DFT results

According to r²SCAN with a full core hole, an O atom (neighbours Zn at 1.86 Å (which has 3 O), Zn at 1.90 Å (4 O), Zn at 1.94 Å (4 O); 3.28 Å from the defect) at an O vacancy (charge 0; the missing O was bonded to 1 In and 3 Zn; nearest metals In at 1.3 Å, Zn at 1.7 Å, Zn at 2.4 Å, Zn at 2.6 Å and Zn at 3.5 Å) in a-InZnO (In:Zn = 1:2) (broadening = 1 eV, energy calibrated to expt. ZnO peak) (remark: such values missed their lab check; a learned potential made the glass) has an O K-edge onset energy (σ = 0.25 Mb) of 531.19 eV, an O K-edge XAS centroid (528–548 eV) of 538.43 eV, an oxygen K-edge absorption peak energy (1st of 3 peaks) of 536.7 eV, an O K-edge XAS peak position (peak 2 of 3) of 541.5 eV and an energy of the 3rd of 3 peaks in the O K-edge XAS spectrum of 545.4 eV.
According to DD-PBE0 on HSE06 geometries, a pair made of zirconium-site magnesium and oxygen-site nitrogen in baddeleyite (zirconium dioxide) (charge 0, spin 1/2, on the O site with 3 Zr at a mean 2.09 Å, about C1 symmetry, nucleus: Zr with 7 O at 2.06 to 2.28 Å, 3.02 Å from the atom with the most spin) has a ⁹¹Zr quadrupole coupling constant CQ of 34.3 MHz and a N↑ − N↓ in the atom's Voronoi cell of 0.009 electrons.
According to HSE, a pair made of aluminum-site yttrium and aluminum-site zinc in w-aluminum nitride (charge +1, spin 1, about C1 symmetry, nucleus: Zn with 4 N at 1.93 to 2.19 Å, part of the defect, 1.96 Å from the atom with the most spin) has a quadrupole coupling constant of ⁶⁷Zn of 41.4 MHz, a quadrupolar asymmetry parameter ηQ of 0.72, a N↑ − N↓ in the atom's Voronoi cell of 0.069 electrons, a site-projected net spin of s character (PAW sphere) of -0.022 electrons, an integrated p spin density inside the atomic PAW sphere of 0.024 electrons and an integrated d spin density inside the atomic PAW sphere of 0.075 electrons.
According to ωB97M-V/C-PCM//B3LYP-D4, silicon–oxygen bond rupture by HF together with a second HF in water for the Si(CH3)2(OH)–OSi(OH)3 cluster representing a low-k organosilicate (3 extra explicit H2O, [preassociated etchant] = 1 M, associative mechanism) (remark: this method missed its lab check; the change with temperature is unreliable) has a log₁₀(k_TST/s⁻¹) per bond (80 °C, [preassociated etchant] = 1 M) of 0.9.
According to r²SCAN+rVV10, S_1 on clean InAs(110) (remark: not checked against measurements) has an adsorption energy referenced to the isolated gas-phase atom (negative if bound) of -3.122 eV.
According to LAK on r²SCAN+rVV10 geometries, γ-InSe (R3m) doped with As on 3.12% of the Se sites (5.3×10²⁰ cm⁻³) (bulk vdW solid, neutral dopant array, 3-fold In-coordinated site in the lower half of the layer (z), undoped-host lattice parameters from r2SCAN+rVV10, site point group 3m, SOC off) (remark: not checked against measurements; another form is close in energy, and other methods may prefer it) has a Fermi level position below the valence band maximum of 0.266 eV and a Fermi level position below the conduction band minimum of 1.325 eV.
According to r²SCAN-D4/SMD//B3LYP-D4 with no outer waters, the aqueous conversion of [Fe(C2H7NO)(OH)(H2O)2]⁺ (distorted trigonal bipyramidal, quintet, ligand bound by 1 alcohol OH and 1 amine N, protonated at coordinated alcohol O) to [Fe(C2H7NO)(OH)(H2O)3]⁺ (trigonal bipyramidal, quintet, ligand bound by 1 amine N, protonated at alcohol O) (balanced by liquid water; ligand, in any protonation state: ethanolamine) (remark: not checked against measurements) has a ΔG° at 25 °C of 8.6 kJ/mol.
According to r²SCAN+rVV10, one CO molecule in amorphous As2Se3 (at one cell's bottleneck, centred 1.31 Å from the nearest atom of the undisturbed glass, closest contact O to As 2.96 Å, at the transition state) (remark: a learned potential made the glass; a lower path may be missing) has a highest harmonic frequency of the guest (host atoms fixed) of 2060 cm-1, a harmonic vibrational frequency of the guest's 2nd highest mode with the glass atoms frozen of 250 cm-1, a 3rd largest harmonic wavenumber of the guest species with the host immobilized of 190 cm-1, a 4th highest harmonic eigenfrequency of the guest with the glass immobilised of 170 cm-1 and a 5th highest harmonic eigenfrequency of the guest with the glass immobilised of 130 cm-1.
According to PBEsol on r²SCAN geometries, Mg on W's site in amorphous W39Si23N38 (mean over sites) (remark: not checked against measurements; a learned potential made the glass; only 2 sites gave a value; sites were chosen for an easy hop of the host's atom) has a relative activation energy for vacancy hopping vs W (barrier difference less binding) of -0.75 eV.
According to optB88-vdW on rev-vdW-DF2 geometries, an ordered monolayer of the thiol C10H5F17S (R-SH → RS* + ½ H2, R = 1H,1H,2H,2H-perfluorodecyl) on bare WC(0001), ending in W (packing density 2.73 molecules/nm², 1 per supercell) (remark: not checked against measurements) has an average reaction energy per adsorbate (uncoated surface and gas as reference, negative = favourable) of -3.63 eV.
According to optB86b-vdW on r²SCAN geometries, niobium-site bismuth in niobium monocarbide in Fm-3m, no. 225 (remark: not checked against measurements) has a solution energy of Bi relative to bulk Bi and bulk Nb of 7.38 eV.
At the r²SCAN+rVV10 level, Be-Sn codoped zincblende GaN with 12.5% and 12.5% of the cations replaced, respectively (stress-free, Ga36Be6Sn6N48 SQS supercell, one configuration) shows an effective coordination number of N of 3.9 and a mean bond length of nitrogen atoms of 1.937 Å.